With r2SCAN+rVV10, we obtain for the reaction MoOF4 → MoOF3* + F* at a full inhibitor layer of acetic acid (bound by AcOH + OH* → C2H3O2* + H2O; 5.4 per nm²), less one molecule per cell, on amorphous Al2O3 with 7.2 OH per nm² (1.11 nm² cell) (remark: one patch of a glass that a learned potential made; the reference layer relaxed to a lower form; the slab has a lower form) a QTAIM charge of the reacting Al atom at the transition state of 2.59 e, a QTAIM charge of the reacting O atom at the transition state of -1.45 e, a QTAIM charge of the reacting Mo atom at the transition state of 2.94 e and a QTAIM charge of the reacting F atom at the transition state of -0.91 e.